Simulation summary

FeSbAs (Pmn21), -1% biaxial strain in the (001) plane by GGA-PBE -> strain energy 3.348 meV atom⁻¹, mean in-plane normal stress in the tension-positive convention -3.021 GPa
ordered Si₀.₅Ge₀.₂₅Sn₀.₂₅ (Pmm2), shear strain of +4.5% between the [100] and [001] directions by DFT-LDA -> strain energy 8.188 meV atom⁻¹, shear stress component 2.480 GPa
Zn₅La (P6/mmm), (0001) in-plane biaxial strain of -2.4% by GGA-PBEsol (remark: doubtful) -> strain energy 11.14 meV atom⁻¹
ordered AgTa₀.₅Nb₀.₅O₃ (R3), (112̄0) in-plane biaxial strain of -1% by GGA-PBE -> strain energy 1.691 meV atom⁻¹, mean in-plane normal stress in the tension-positive convention -2.020 GPa
ordered MgGe₀.₅Si₀.₅N₂ (Pc), [100] axis strained uniaxially by +1.5% by DFT-LDA -> strain energy 2.009 meV atom⁻¹, uniaxial stress (+ tensile, − compressive) 4.059 GPa
La₂MgO₄ (I4/mmm), shear strain of +1.5% between the [110] and [001] directions by MACE-MPA-0+D3(BJ) (machine-learned potential) -> strain energy 0.711 meV atom⁻¹, shear stress component 1.128 GPa
Sb₂Te₃ (R3̄m), (0001) in-plane biaxial strain of -1.5% by PBE+D3(BJ) -> strain energy 3.283 meV atom⁻¹, mean in-plane normal stress in the tension-positive convention -1.129 GPa
SnZrBa₂O₆ (P4/mmm), [100] axis strained uniaxially by +1% by SevenNet-l3i5+D3(BJ) (machine-learned potential) -> strain energy 1.140 meV atom⁻¹, uniaxial stress (+ tensile, − compressive) 2.428 GPa
Ga4TeSe2S (P3m1), +3% biaxial strain in the (0001) plane by PBE+D3(BJ) -> strain energy 13.09 meV atom⁻¹, mean in-plane normal stress in the tension-positive convention 2.727 GPa
CuPt-ordered Ga2PAs (R3m), +2.4% uniaxial strain along [0001] by GGA-PBE -> strain energy 5.010 meV atom⁻¹, uniaxial stress (+ tensile, − compressive) 3.128 GPa
ordered In₀.₇₅Ga₀.₂₅N (P3m1), [0001] axis strained uniaxially by +1.6% by LAK -> strain energy 2.411 meV atom⁻¹, uniaxial stress (+ tensile, − compressive) 3.681 GPa
zinc-blende CdTe, ε_biax = +1.5% in the (001) plane, all other strains zero by PET-OMAD-S (machine-learned potential) -> strain energy 4.087 meV atom⁻¹, mean in-plane normal stress in the tension-positive convention 1.238 GPa